Simulation summary

* 4H-carborundum, titanium at an interstitial site, 4H polytype, charge +2, 2 unpaired electrons, no free-carrier scattering, 1e20 defects/cm³: r2SCAN + T-matrix and Boltzmann transport (remark: this method missed its lab check on dopants that give free carriers; the defect's scattering is probably a little low; leaves out scattering by the defect's spin or reorientation) 300 K lattice thermal conductivity k⊥c 227 W m⁻¹ K⁻¹, κL ∥ c at room temperature 191 W m⁻¹ K⁻¹